{"compound": "decomposition of the BO adsorbate to B and O adatoms on mixed Al/Rh-terminated RhAl(110)", "method": "RPBE//rev-vdW-DF2", "activation barrier from the adsorbed reactant [eV]": 2.12}
{"compound": "gas-phase dissociation AlMe(OiPr) → Al(OiPr) + CH3", "method": "CCSD(T)//ωB97X-D3(BJ)", "remark": "not checked against measurements", "bond dissociation energy at 0 K [eV]": 1.34}
{"compound": "InGaZnO4 with an amorphous structure", "system": "O atom (bonded to 1 In, 1 Ga and 1 Zn; to 1 In, 1 Ga and 2 Zn without the defect; 3.15 Å from the defect) at interstitial H (charge -1; as a hydroxyl; nearest metals Zn at 2.4 Å, Zn at 2.4 Å, Zn at 2.4 Å, Zn at 2.9 Å and Zn at 3.0 Å)", "method": "LAK on r2SCAN geometries", "remark": "such values missed their lab check; a learned potential made the glass; metals trap two of the electrons, and in HSE06 such forms are almost never as stable as charge +1; includes a lasting rearrangement of the glass", "quadrupole coupling C_Q of ¹⁷O [MHz]": 4.49}
{"compound": "amorphous phase of In-Ga-Zn-O with 3:2:1 cation stoichiometry", "system": "O atom (bonded to 1 In, 1 Ga and 1 Zn; 3.62 Å from the defect) at an O vacancy holding two H (charge 0; as two H on metals; the missing O was bonded to 2 In and 1 Zn; nearest metals In at 2.0 Å, Zn at 2.3 Å, In at 2.4 Å, Ga at 2.8 Å and Ga at 3.4 Å)", "method": "HSE06 on r2SCAN geometries", "remark": "such values missed their lab check; a learned potential made the glass", "quadrupole coupling C_Q of ¹⁷O [MHz]": 3.73}